Simulation summary

Calculations on gaseous VH(NHMe)3⁻ (triplet, anion of: hydridotris(methylamido)vanadium) with ωB97X-D3(BJ) yield a largest N-V-N angle of 123 degrees.